Computed values

At the G0W0@HSE06 level, CrMoO₄ [Cmmm] (start: HSE06) shows a G0W0 quasiparticle band gap with an HSE06 starting point of 1.14 eV, a minimum spin-conserving direct band gap (HSE06+G0W0) of 1.35 eV, a spin splitting of the conduction band edge (HSE06+G0W0) of 0.84 eV and an exchange splitting of the valence band maximum from G0W0 on top of HSE06 of 1.58 eV. According to G0W0@HSE06, Ni(OH)3 [R3] (start: HSE06) has a G0W0 quasiparticle band gap with an HSE06 starting point of 3.05 eV, a minimum spin-conserving direct band gap (HSE06+G0W0) of 3.18 eV, a spin splitting of the conduction band edge (HSE06+G0W0) of 0.48 eV and an exchange splitting of the valence band maximum from G0W0 on top of HSE06 of 0.29 eV.